DFT results

TiRu2Ge in Fm-3m, (110) surface, 4.3 Å film | TASK | vacuum work function: 3.96 eV
hafnium nickel silicide (HfNiSi) in R3̄m, (101̄1) face, 10.5 Å film | DFT-PBEsol | vacuum work function: 4.10 eV
Ba6Sr2Pd in Fm-3m, (111) surface, 14.4 Å film | DFT-HSE06 | vacuum work function: 2.35 eV
Rh₅Al intermetallic, (101)-cut slab, about 11 Å thick ({331} on the underlying cubic axes), with Cu for the outermost Rh | DFT-r2SCAN | vacuum work function: 4.57 eV
Ti₄AuZn intermetallic in P4/mmm, (1 1 0) face, 8.5 Å film | DFT-PBEsol | vacuum work function: 4.23 eV
NbRuRhAl in P4mm, (110) surface, 6.3 Å film | r2SCAN+SOC | vacuum work function: 4.53 eV
Ti₃FeIr₂ intermetallic in P4/mmm, (1 0 1) face, 11.2 Å film | r2SCAN+rVV10 | vacuum work function: 3.71 eV
Sr2Pd2In3 in C2/m, (001) surface, 7.0 Å film | DFT-PBEsol | vacuum work function: 3.98 eV